DFT results

## NaPb (Pm-3m)
optB88-vdW results
DOS near E$_F$ (about ±0.2 eV): 0.456 states/eV per atom
Fermi-surface average of v$_F$: 10.94 10⁵ m/s
energy per atom referenced to the P4/mmm structure: -3.71 meV per atom

## YHf$_2$Zr intermetallic (Pmm2, no. 25), uniaxial ε_[001] = +3.6%, ε$_⊥$ = 0
r²SCAN results
remark: without LO-TO splitting
highest Γ-point phonon frequency: 160 1/cm

## lanthanum bismuth aluminum oxide (LaBiAl$_2$O$_6$) (P4$_2$/mcm, no. 132), uniaxial ε_[100] = +1.5%, ε$_⊥$ = 0
GGA-PBEsol results
mean nearest-neighbour distance: 2.022 Å
minimum distance from Al to its nearest neighbors: 1.904 Å
longest Al–X distance (X = first-shell neighbor): 1.920 Å

## Li$_2$NbAsO$_6$ (R3, no. 146)
SevenNet-l3i5 (machine-learned potential) results
formation energy: -1.96 eV atom⁻¹

## Ga2PAs (P-4m2), -0.5% biaxial strain in the (100) plane
r²SCAN results
static dielectric constant κ: 12.2

## Cd$_2$SeTe (R3m, no. 160), (0001)-plane biaxial strain: +3%
PET-OMat-S+D3(BJ) (machine-learned potential) results
average volume per atom: 32.7 A^3/atom

## TaRe intermetallic (Cmmm, no. 65), uniaxial [010] strain of +1%
PET-OMat-S (machine-learned potential) results
lowest optical-branch frequency at the BZ center (negative for an imaginary mode): 134.9 1/cm

## Au$_2$AgIn intermetallic (P$\bar{6}$m2, no. 187)
SevenNet-l3i5 (machine-learned potential) results
formation energy: -0.04 eV atom⁻¹

## gallium phosphide (GaP) (Pa$\bar{3}$, no. 205)
r²SCAN results
Hill-averaged Poisson ratio: 0.203
Vickers hardness (empirical model): 9.450 GPa
polycrystalline P-wave velocity: 6.169 km/s
shear sound speed (polycrystalline): 3.765 km/s
θ$_D$ from the mean sound velocity: 464.4 K
experiment: GaP (F-43m): Poisson's ratio 0.31 (single crystal), longitudinal speed of sound 6.32 km/s (298 K), transverse speed of sound 3.75 km/s; GaP (cubic, F-43m): Debye temperature 445 K (300 K); GaP (zincblende, F-43m): Knoop hardness 964 kgf/mm²

## lead zinc sulfide (Pb$_2$ZnS$_3$) (P$\bar{3}$m1, no. 164)
GGA-PBE results
length of lattice vector a: 4.006 Å
c-axis length: 20.05 Å
theoretical density: 6.864 g cm⁻³
mean nearest-neighbour distance: 2.828 Å

## SiGe (Pmm2, no. 25), (001)-plane biaxial strain: +2.4%
PBE0@PBE results
computed electronic band gap: 1.26 eV
experiment: Si0.5Ge0.5 (alloy, amorphous): optical gap 1.45 eV (film, hydrogenated a-Si,Ge:H, about 50 at.% Ge, glow discharge, Tauc plot)

## chromium molybdenum nitride (CrMoN$_2$) (P$\bar{3}$m1, no. 164)
PW91 results
DOS near E$_F$ (about ±0.2 eV): 0.654 states/eV per atom
Fermi-surface average of v$_F$: 4.515 10⁵ m/s

## gold gallium selenide (AuGaSe$_2$) (P$\bar{6}$m2, no. 187)
PBE+D3(BJ) results
formation energy: 0.05 eV atom⁻¹

## kesterite Cu$_2$NiSnS$_4$, (001)-plane biaxial strain: -1.5%
GGA-PBEsol results
average volume per atom: 18.2 A^3/atom

## Ni$_2$AuSn intermetallic (P4/mmm, no. 123)
GGA-PBE results
incompressibility: 147 GPa

## CsGeCl$_3$ (R3m, no. 160)
GGA-PBEsol results
remark: doubtful
computed electronic band gap: 1.20 eV